Calculations on the 96 O atoms in amorphous In-Zn mixed oxide with a molar In-to-Zn ratio of 2:1 (quenched sample no. 3, free of defects) with r²SCAN (remark: such values missed their lab check; a learned potential made the glass) yield a mean size of the quadrupole coupling C_Q of ¹⁷O (over all) of 2.62 MHz, a mean size of the quadrupole coupling C_Q of ¹⁷O (over the 23 bonded to 3 metals) of 3.88 MHz and a mean size of the quadrupole coupling C_Q of ¹⁷O (over the 72 bonded to 4 metals) of 2.23 MHz.
With r²SCAN, we obtain for amorphous In-Ga mixed oxide with a molar In-to-Ga ratio of 1:2 (non-defective) (remark: such values missed their lab check; a learned potential made the glass) a mean size of the quadrupole coupling C_Q of ¹⁷O (mean over 8 quenched samples) of 4.50 MHz, a mean size of the quadrupole coupling C_Q of ¹⁷O (lowest of 8 quenched samples) of 4.30 MHz, a mean size of the quadrupole coupling C_Q of ¹⁷O (highest of 8 quenched samples) of 4.81 MHz, a scatter (1σ) of the mean size of the quadrupole coupling C_Q of ¹⁷O (over 8 quenched samples) of 0.17 MHz, a mean size of the quadrupole coupling C_Q of ⁷¹Ga (mean over 8 quenched samples) of 17.0 MHz and a mean size of the quadrupole coupling C_Q of ⁷¹Ga (lowest of 8 quenched samples) of 15.9 MHz.
Calculations on a-In–Ga–Zn–O with cation ratio In:Ga:Zn = 2:1:3 (non-defective) with LAK on r2SCAN geometries (remark: such values missed their lab check; a learned potential made the glass) yield a mean size of the quadrupole coupling C_Q of ¹⁷O (mean over 7 quenched samples) of 2.93 MHz, a mean size of the quadrupole coupling C_Q of ¹⁷O (lowest of 7 quenched samples) of 2.76 MHz, a mean size of the quadrupole coupling C_Q of ¹⁷O (highest of 7 quenched samples) of 3.01 MHz, a scatter (1σ) of the mean size of the quadrupole coupling C_Q of ¹⁷O (over 7 quenched samples) of 0.09 MHz, a mean size of the quadrupole coupling C_Q of ⁶⁷Zn (mean over 7 quenched samples) of 21.6 MHz and a mean size of the quadrupole coupling C_Q of ⁶⁷Zn (lowest of 7 quenched samples) of 19.2 MHz.
With LAK on r2SCAN geometries, we obtain for amorphous In-Zn mixed oxide with a molar In-to-Zn ratio of 1:1 (non-defective) (remark: such values missed their lab check; a learned potential made the glass) a mean size of the quadrupole coupling C_Q of ¹⁷O (mean over 7 quenched samples) of 2.49 MHz, a mean size of the quadrupole coupling C_Q of ¹⁷O (lowest of 7 quenched samples) of 2.36 MHz, a mean size of the quadrupole coupling C_Q of ¹⁷O (highest of 7 quenched samples) of 2.71 MHz, a scatter (1σ) of the mean size of the quadrupole coupling C_Q of ¹⁷O (over 7 quenched samples) of 0.12 MHz, a mean size of the quadrupole coupling C_Q of ⁶⁷Zn (mean over 7 quenched samples) of 21.6 MHz and a mean size of the quadrupole coupling C_Q of ⁶⁷Zn (lowest of 7 quenched samples) of 19.3 MHz.
With r2SCAN with semicore states, we obtain for amorphous In-Ga oxide (In:Ga = 3:1) (defect-free) (remark: such values missed their lab check; a learned potential made the glass) a mean size of the quadrupole coupling C_Q of ¹⁷O (mean over 8 quenched samples) of 3.46 MHz, a mean size of the quadrupole coupling C_Q of ¹⁷O (lowest of 8 quenched samples) of 3.13 MHz, a mean size of the quadrupole coupling C_Q of ¹⁷O (highest of 8 quenched samples) of 3.67 MHz, a scatter (1σ) of the mean size of the quadrupole coupling C_Q of ¹⁷O (over 8 quenched samples) of 0.18 MHz, a mean size of the quadrupole coupling C_Q of ⁷¹Ga (mean over 8 quenched samples) of 17.5 MHz and a mean size of the quadrupole coupling C_Q of ⁷¹Ga (lowest of 8 quenched samples) of 15.7 MHz.